Q: What does r2SCAN+rVV10//rev-vdW-DF2 give for SiH3Cl_ad on the NiSi(111) facet terminated by both Ni and Si in the presence of 7.8 preadsorbed nickel atoms per nm² (1.16 nm² cell) (remark: the same calculation in rev-vdW-DF2 missed its lab check on clean surfaces; an adsorbed state may be short-lived; it may split as it lands; it binds differently on the clean surface)?
A: The weakening of adsorption relative to the clean surface (positive if weaker) is -1.54 eV.

Task: estimate the PBEsol result for wurtzite AlN co-doped with Be (8.33% of cation sites) and Hf (8.33% of cation sites) (stress-free, one quasi-random Al40Be4Hf4N48 cell, uniform polarization reversal through the layered hexagonal structure) (remark: the same calculation in r2SCAN+rVV10 missed its lab check; real films switch at far lower fields).
Answer: intrinsic coercive field from the maximum slope of the switching path, forward 18.0 MV/cm and theoretical intrinsic coercivity from the steepest slope of the polarization-reversal path, backward 18.8 MV/cm

Q: What does optB88-vdW on rev-vdW-DF2 geometries give for an ordered monolayer of the carboxylic acid C5H10O2 (R-COOH → RCOO* + ½ H2, R = butyl) on bare Re(0001) substrate (4.36 molecules per nm², 2 per cell) (remark: this kind of calculation missed its lab check; such changes were mostly too negative; noisy by about 0.05 eV)?
A: The ΔWF upon coating is -1.49 eV.

Q: What does r2SCAN + harmonic transition-state theory give for a near-interfacial In DB backed by one O and two P in the Al2O3/InP(001) heterostructure (In-terminated substrate) (0.4 Å into the InP from interface 2, the lower cation-terminated (001) face of InP against Al2O3, total charge +1, reaction: In-H + H in a bond of the channel → bare In + H2) (remark: one path at one site in one model; the bonds that change differ from those named; the reactants have a lower arrangement; only H's modes are counted; no tunnelling; not checked against measurements)?
A: The forward kinetic isotope effect, kH/kD, at 125 °C is 2.9 and the forward kinetic isotope effect, kH/kD, at 400 °C is 2.0.